First-principles data

| crystal | space group | theory | result |
|---|---|---|---|
| rock-salt HfN | Fm-3m | a learned potential, harmonic, on a structure that the potential relaxed and DFT didn't | lowest optical phonon at Γ (negative if imaginary) by a learned potential 526 cm⁻¹; highest phonon at Γ without the LO shift by a learned potential 526 cm⁻¹; lowest phonon among the waves that double the cell (negative if imaginary) by a learned potential 126 cm⁻¹; most imaginary phonon (negative, or 0 if there is none) by a learned potential 0 cm⁻¹; top of the phonon spectrum by a learned potential 554 cm⁻¹; mean phonon frequency by a learned potential 327 cm⁻¹ |
| BCF4NO3 | P21/m | a learned potential, harmonic, on a structure that the potential relaxed and DFT didn't | lowest optical phonon at Γ (negative if imaginary) by a learned potential 31 cm⁻¹; highest phonon at Γ without the LO shift by a learned potential 2406 cm⁻¹; lowest phonon among the waves that double the cell (negative if imaginary) by a learned potential -14 cm⁻¹; top of the phonon spectrum by a learned potential 2440 cm⁻¹ |
| Ba6In2KO6 | I4/mmm | a learned potential, harmonic, on a structure that the potential relaxed and DFT didn't | lowest optical phonon at Γ (negative if imaginary) by a learned potential 28 cm⁻¹; highest phonon at Γ without the LO shift by a learned potential 399 cm⁻¹; lowest phonon among the waves that double the cell (negative if imaginary) by a learned potential -26 cm⁻¹; most imaginary phonon (negative, or 0 if there is none) by a learned potential -26 cm⁻¹; top of the phonon spectrum by a learned potential 401 cm⁻¹ |
| CaFe3Na4O16P4 | Pm | a learned potential, harmonic, on a structure that the potential relaxed and DFT didn't | lowest optical phonon at Γ (negative if imaginary) by a learned potential 43 cm⁻¹; highest phonon at Γ without the LO shift by a learned potential 1218 cm⁻¹; lowest phonon among the waves that double the cell (negative if imaginary) by a learned potential 32 cm⁻¹; most imaginary phonon (negative, or 0 if there is none) by a learned potential 0 cm⁻¹; top of the phonon spectrum by a learned potential 1233 cm⁻¹; mean phonon frequency by a learned potential 439 cm⁻¹ |